First-principles data

r2SCAN run on tetragonal TiS2 (titanium disulfide) in I4/m finished: electrons per atom (filled shells, Ti 3d) = 2.6, electrons per atom (filled shells, S 3p) = 4.6, band centre from the valence band top (filled shells, S 3p) = -2.71 eV
r2SCAN run on LaPtAs in I41md finished: electrons per atom (filled shells, La 5d) = 2.0, band centre from the Fermi level (filled shells, La 5d) = -2.97 eV, electrons per atom (filled shells, La 4f) = 0.2, band centre from the Fermi level (filled shells, La 4f) = -2.14 eV, electrons per atom (filled shells, Pt 5d) = 9.0, band centre from the Fermi level (filled shells, Pt 5d) = -3.69 eV